Calculated properties

[DFT-PBEsol] ScFeAl (space group Imma): crystal density = 4.62 g/cm3, N(E_F) = 0.86 per eV per atom
[DFT-r2SCAN] V2CrC2 (space group I4/mmm): crystal density = 5.74 g/cm3, cohesive energy of the solid = 6.05 eV/atom, N(E_F) = 0.431 per eV per atom
[r²SCAN+rVV10] GaSb3O6 (space group P-1): crystal density = 5.50 g/cm3, E_hull (compound itself excluded from the hull) = 46 meV atom⁻¹, cohesive energy of the solid = 4.43 eV/atom
[DFT-r2SCAN] MoTc2Ni3Si3 (space group Pnma): crystal density = 8.32 g/cm3, E_hull (compound itself excluded from the hull) = 49 meV atom⁻¹, cohesive energy of the solid = 5.60 eV/atom, N(E_F) = 0.70 per eV per atom
[DFT-r2SCAN] La2V2Ge3 (space group Cmmm): crystal density = 6.49 g/cm3, E_hull (compound itself excluded from the hull) = 337 meV atom⁻¹, cohesive energy of the solid = 4.50 eV/atom, N(E_F) = 0.44 per eV per atom
[r²SCAN+rVV10] AlZrMoS5 (space group R3m): crystal density = 3.95 g/cm3, E_hull (compound itself excluded from the hull) = 26 meV atom⁻¹, cohesive energy of the solid = 5.22 eV/atom, N(E_F) = 0.17 per eV per atom
[optB86b-vdW] W4Sb2Se11 (space group P1): crystal density = 7.21 g/cm3, E_hull (compound itself excluded from the hull) = 58 meV atom⁻¹
[DFT-r2SCAN] Cu2FeGaS4 (space group P21): crystal density = 4.30 g/cm3, E_hull (compound itself excluded from the hull) = 14 meV atom⁻¹, cohesive energy of the solid = 3.99 eV/atom
[r²SCAN+U] Ni2VO3(AsO4) (space group Cc): crystal density = 4.15 g/cm3, E_hull (compound itself excluded from the hull) = 33 meV atom⁻¹
[DFT-r2SCAN] AgTiNS (space group Pmn21): crystal density = 5.57 g/cm3, E_hull (compound itself excluded from the hull) = 23 meV atom⁻¹
[r²SCAN+U+rVV10] CoSnO4 (space group Pbcn): crystal density = 6.55 g/cm3, E_hull (compound itself excluded from the hull) = 100 meV atom⁻¹
[DFT-r2SCAN] Li2ReI6 (space group P-31m): crystal density = 5.51 g/cm3, cohesive energy of the solid = 2.59 eV/atom
[r²SCAN+U] CaBiGaO4 (space group Pbca), no spin: crystal density = 5.80 g/cm3
[DFT-r2SCAN] Ca3Y2Sb4 (space group P41): crystal density = 4.82 g/cm3, E_hull (compound itself excluded from the hull) = 27 meV atom⁻¹, cohesive energy of the solid = 4.03 eV/atom
[r²SCAN+rVV10] Ba2Ta4Se3S5 (space group Pm): crystal density = 7.13 g/cm3, E_hull (compound itself excluded from the hull) = 115 meV atom⁻¹, cohesive energy of the solid = 5.81 eV/atom, N(E_F) = 0.08 per eV per atom
[DFT-r2SCAN] Na4MoSe5 (space group P-1): crystal density = 3.92 g/cm3, E_hull (compound itself excluded from the hull) = 115 meV atom⁻¹, cohesive energy of the solid = 3.14 eV/atom
[DFT-r2SCAN] CaSc2Ni (space group Pnma): crystal density = 3.33 g/cm3, E_hull (compound itself excluded from the hull) = 173 meV atom⁻¹, cohesive energy of the solid = 3.78 eV/atom, N(E_F) = 0.96 per eV per atom
[DFT-r2SCAN] FrRb3O (space group Pm-3m): crystal density = 3.54 g/cm3, E_hull (compound itself excluded from the hull) = 284 meV atom⁻¹
[r²SCAN+rVV10] LuMgTiH7 (space group R-3m): crystal density = 5.12 g/cm3, cohesive energy of the solid = 3.25 eV/atom, N(E_F) = 0.105 per eV per atom
[r²SCAN+rVV10] La2FeS4 (space group P21/m): crystal density = 4.80 g/cm3, E_hull (compound itself excluded from the hull) = 14 meV atom⁻¹, cohesive energy of the solid = 5.62 eV/atom [experiment: La2FeS4 (monoclinic superstructure): density 4.98 g/cm³ (X-ray density, X-ray diffraction)]
[r²SCAN+rVV10] Sn2VO3(BO3) (space group P21): crystal density = 4.11 g/cm3, E_hull (compound itself excluded from the hull) = 150 meV atom⁻¹, cohesive energy of the solid = 5.60 eV/atom
[DFT-r2SCAN] LaCu3O6 (space group P21/m): crystal density = 5.85 g/cm3, cohesive energy of the solid = 4.67 eV/atom
[DFT-r2SCAN] Sr3CoNbN4 (space group Pnna): crystal density = 5.24 g/cm3, E_hull (compound itself excluded from the hull) = 130 meV atom⁻¹, cohesive energy of the solid = 4.90 eV/atom
[DFT-r2SCAN] SrScCoRuAg (space group Cmcm): crystal density = 6.44 g/cm3, E_hull (compound itself excluded from the hull) = 267 meV atom⁻¹, cohesive energy of the solid = 4.02 eV/atom, N(E_F) = 0.56 per eV per atom